- LaNiIn (space group P-62m), (10-10) surface, 6.4 Å film: PBEsol calculated band gap 0.00 eV
- YNi<sub>2</sub>In intermetallic (space group P6<sub>3</sub>/mmc), neutral Ni<sub>In</sub>, 32-atom cell: PBEsol mean density of states in a window of roughly ±0.4 eV centred on E<sub>F</sub> 0.707 states/eV per atom
- Sr<sub>5</sub>RhAg<sub>2</sub> intermetallic (space group P-1), Pt<sub>Rh</sub>, 1 in 4: HSE06 substitution energy E<sub>sub</sub> -1.35 eV
- Ag<sub>4</sub>TeS<sub>5</sub> (space group I4/m): r²SCAN cell volume per atom 19.4 Å³ per atom
- InAlAsSb (space group R3m), (11-20) surface, 10.8 Å film: SevenNet-0+D3(BJ) (machine-learned potential) γ<sub>surf</sub> 0.57 J m-2
- In<sub>3</sub>GaPSb<sub>3</sub> (space group Cm), (010) surface, 8.8 Å film: r²SCAN γ<sub>surf</sub> 0.47 J m-2
- Hf<sub>2</sub>ZrTiTe<sub>8</sub> (hafnium zirconium titanium telluride) (space group C2/m): r²SCAN+D3(BJ) unit-cell edge length a 15.09 Å, lattice constant b 3.922 Å, unit cell dimension c 13.59 Å, volumetric mass density 7.018 g/cm³, average nearest-neighbor distance 2.840 Å, interaxial angle β in the conventional cell 116.9 degrees
- Ni<sub>5</sub>GaSe<sub>2</sub> (nickel gallium selenide) (space group I4/mmm): optB86b-vdW (remark: doubtful: it includes the strain energy of another functional's geometry) ΔH<sub>f</sub> -0.34 eV atom⁻¹